Simulation summary

1. Zn$_{5}$CdS$_{3}$Se$_{3}$ [Cm], under biaxial strain of +3% in the (100) plane, other dimensions fixed: LDA hole mass (harmonic mean over directions) 0.294 m_e, mean in-plane stress, positive in tension 4.454 GPa